Simulation summary

PBEsol gives the band of the rock of CH2 bonded to C and N (mixed with the rock of CH3 bonded to C; rock of CH3 bonded to N; the higher in wavenumber of 2 such; one mode per cell) at the reacting site after the step O-H* + Hf(NEtMe)4 → O-Hf(NEtMe)3* + HNEtMe on Si(100)-(2×1), with one OH and one H on each dimer, and every OH on the same side of the row (1.2 nm² cell) (remark: not checked against measurements; the product may have lower forms; rough, from few k-points) an in-plane IR intensity per cell (x + y) of 32 km/mol.

rev-vdW-DF2 predicts that the band of the skeletal bend at Mo bonded to three N and O (mixed with the skeletal bend at C bonded to three C and N; Mo-N stretch of N bonded to C and Mo; the higher in wavenumber of 2 such; one mode per cell) at the reacting site after the step O-H* + Mo(NtBu)2(NMe2)2 → O-Mo(NtBu)2(NMe2)* + HNMe2 on α-cristobalite SiO2(101) slab bearing 4.9 single silanols (≡Si-OH) per square nanometer of surface (1.6 nm² cell) (remark: not checked against measurements; the product may have lower forms) has an IR intensity per cell with the field normal to the surface of 4.2 km/mol.